DFT results

When La4CoIn (C2/m) is calculated with DFT-LDA, the ΔEf is -0.27 eV atom⁻¹.
We ran hybrid DFT (HSE06) on CaY2Ge4O12 (P4/nbm) and found that its ΔEf is -2.45 eV atom⁻¹.
We ran DFT (r2SCAN) on Sc3Te2Se2 (C2/m) and found that its ΔEf is -1.67 eV atom⁻¹.
When Gd4As3 (I-43d) is calculated with r²SCAN+rVV10, the ΔEf is -1.51 eV atom⁻¹.
When TaMo3Ga2C2 (P3m1) is calculated with DFT (r2SCAN), the ΔEf is -0.23 eV atom⁻¹.
We ran DFT (r2SCAN) on titanium disilicide (P6422) and found that its ΔEf is -0.51 eV atom⁻¹. Experimentally, TiSi2 (Fddd) has a formation enthalpy of -42.9 kcal/mol (298 K).
We ran DFT (r2SCAN) on Ti2NbGa (Cmcm) and found that its ΔEf is -0.36 eV atom⁻¹.
We ran hybrid DFT (HSE06) on scandium hydroxide (R-3) and found that its ΔEf is -2.02 eV atom⁻¹. As measured, Sc(OH)3 (Im-3) has a formation enthalpy of -1363.6 kJ/mol (298 K).
We ran DFT (r2SCAN) on BiInO4 (P2/c) and found that its ΔEf is -1.30 eV atom⁻¹.
We ran DFT (r2SCAN) on SrSc2O (R-3m) and found that its ΔEf is -1.27 eV atom⁻¹.
When CaSn4Te5 (R-3m) is calculated with DFT (r2SCAN), the ΔEf is -0.58 eV atom⁻¹.
We ran DFT (r2SCAN) on La4ZrN4 (P-3m1) and found that its ΔEf is -1.42 eV atom⁻¹.
We ran r²SCANh on Cu16Cd8GeSi7Se24S8 (Cm) and found that its ΔEf is -0.56 eV atom⁻¹.
We ran r²SCAN+rVV10 on potassium tetracyanoplatinate(II) (Pccn) and found that its ΔEf is -0.26 eV atom⁻¹.
When Li2Ca3Zn2P4 (P-3m1) is calculated with r²SCAN+rVV10, the ΔEf is -1.01 eV atom⁻¹.
We ran r²SCAN+rVV10 on ZnAlSbTe (Pmm2) and found that its ΔEf is -0.34 eV atom⁻¹.